monoclinic YHOSe(100) surface [P2₁/m], 5.1 Å slab by DFT-HSE06 -> calculated band gap 3.6 eV
monoclinic CrMn₄O₈ [C2/m] by DFT-PBEsol (remark: not the ground state) -> density of states within about 0.4 eV of the Fermi level 0.426 states/eV per atom, spin polarisation near the Fermi level 4.72 %, largest spin moment on one atom 3.570 μB